First-principles data

SrZr4As6O24 [R-3], p-type carriers | r2SCAN with spin–orbit coupling (remark: The holes are so heavy that they may hop rather than move in bands, which the calculation assumes) | peak relaxation-time-normalized power factor at room temperature: 2.8 ×10¹⁰ W/(m K² s) | peak relaxation-time-normalized power factor at 600 K: 2.7 ×10¹⁰ W/(m K² s) | peak relaxation-time-normalized power factor at 900 K: 3.2 ×10¹⁰ W/(m K² s)